We ran LAK ΔSCF on r2SCAN geometries on a Zn atom (with a share of the trapped electrons; neighbours O at 1.93 and 1.98 Å; nearest metal Zn at 2.47 Å; 1.63 Å from the defect) at an O vacancy with one H 4.2 Å away (charge -1; as H on metal; the missing O was bonded to 1 Ga and 3 Zn; the metals nearest to the vacant site are Zn at 1.4 Å, Zn at 1.4 Å, Zn at 1.6 Å, Zn at 3.4 Å and Zn at 3.4 Å) in In-Ga-Zn oxide (amorphous, 1:3:6 metal atomic ratio) (remark: not checked against measurements; a learned potential made the glass; metals trap two of the electrons, and in HSE06 such forms are almost never as stable as charge +1; without the cell's charged background, about 0.2 eV higher per unit of positive charge) and found that its Zn 2p core-level binding energy shift relative to the Zn average in the defect-free film is 0.09 eV.

When the loss of one H atom from adsorbed CH<sub>3</sub>CHCHC to the Ir(100) surface, leaving CH<sub>3</sub>CCHC* and H* is calculated with RPBE//rev-vdW-DF2, the intrinsic activation energy of the surface step, from the adsorbed reactant is 0.72 eV.

When a C atom (bonded to 3 H and C; 4.3 Å above the adsorbate-free surface's top heavy atom; one of 2 alike) of intact adsorbed SiH3(NiPr2) on bare β-Si3N4(0001) (coverage 0.67 per nm²) is calculated with HSE06 ΔSCF on r2SCAN+rVV10 geometries (remark: not checked against measurements; the surface is metastable, as it has a lower form; at best metastable, as a reacted form is lower), the ΔE<sub>B</sub>(C 1s) relative to C coordinated by 3 H and one C in SiH<sub>3</sub>(NiPr<sub>2</sub>) gas is 0.90 eV.

We ran HSE06 on the Al-Li pair (AlGa–LiGa) in beta-gallium(III) oxide (charge +1, spin 3/2, on the Ga site with 4 O at a mean 1.84 Å and the Ga site with 6 O at a mean 2.00 Å, about C1 symmetry, nucleus: O with 3 Ga at 1.85 to 2.01 Å, 4.93 Å from the atom with the most spin) (remark: the ground state is unsure) and found that its a<sub>iso</sub>(¹⁷O) is -12.1 MHz, its electron–nuclear dipolar coupling constant T for ¹⁷O (A∥ = A<sub>iso</sub> + 2T) is -8.27 MHz, its eQV_zz/h at the ¹⁷O nucleus is 3.24 MHz, its quadrupolar asymmetry parameter η<sub>Q</sub> is 0.11, its spin density integrated over the atom's Voronoi cell is 0.140 electrons and its net s-electron spin within the atom's projector augmented-wave sphere is 0.005 electrons.

When an O vacancy defect (VO) in zirconium silicate (I4<sub>1</sub>/amd) (charge +1, spin 1/2, about Cs symmetry, nucleus: O with 1 Si at 1.63 Å and 2 Zr at 2.16 to 2.23 Å, 3.51 Å from the atom with the most spin, mean of 2 alike) is calculated with HSE06 (remark: this charge is never the stable one), the a<sub>iso</sub>(¹⁷O) is -5.09 MHz, the electron–nuclear dipolar coupling constant T for ¹⁷O (A∥ = A<sub>iso</sub> + 2T) is -2.38 MHz, the eQV_zz/h at the ¹⁷O nucleus is -2.45 MHz, the quadrupolar asymmetry parameter η<sub>Q</sub> is 0.72, the spin density integrated over the atom's Voronoi cell is 0.025 electrons and the net s-electron spin within the atom's projector augmented-wave sphere is 0.001 electrons.

We ran r2SCAN+rVV10 on the band of the symmetric C-H stretch of CH3 bonded to Si (2 modes per cell) at the reacting site after the step O-H* + SiMe3(NC4H8) → O-SiMe2(NC4H8)* + CH4 on α-cristobalite SiO2(101) with 4.9 single silanols per nm² (1.6 nm² cell) (remark: the product may have lower forms) and found that its mean bond length ⟨r⟩ of the stretching bonds is 1.094 Å and its bond-parallel Cartesian force constant k<sub>∥</sub> between the two bonded atoms is 30.1 eV/Å².

When a surface Mo atom (bonded to 10 Mo, and to Mo of the adsorbate; level with the adsorbate-free surface's top heavy atom) beside intact adsorbed Mo(NMe2)4 on adsorbate-free Mo (110) facet (adsorbed at an areal density of 0.89/nm²) is calculated with r2SCAN ΔSCF on r2SCAN+rVV10 geometries (remark: its lab check passed, but had no case like this; partly dissociated, with a bond stretched by over 18%), the binding energy of the Mo 3d5/2 photoemission line (zero at the Fermi level, calibrated using one measured line) is 227.74 eV, the Mo 3d5/2 chemical shift referenced to the substrate's own Mo 3d5/2 line is -0.16 eV, the Mo 3d5/2 XPS shift due to initial-state effects, measured from the substrate's own peak is -0.17 eV and the final-state relaxation term in BE(Mo 3d5/2) − BE(substrate Mo 3d5/2) is 0.01 eV.

When the reaction Rh(EtCp)(cod)* → Rh(cyclo[CH2CH2CHCHCH2CHCHCH])(EtCp)* + H* on Rh(211) precovered with 7.9 NH per nm² (1.78 nm² cell, cod: 1,5-cyclooctadiene) is calculated with rev-vdW-DF2, the C-H bond length in the transition state (breaking bond) is 1.58 Å, the modulus of the imaginary harmonic frequency of the transition structure on a rigid slab is 781 cm-1, the net Bader charge of the adsorbate at the transition state is -0.16 e and the zero-point energy correction to the forward activation energy is -0.18 eV.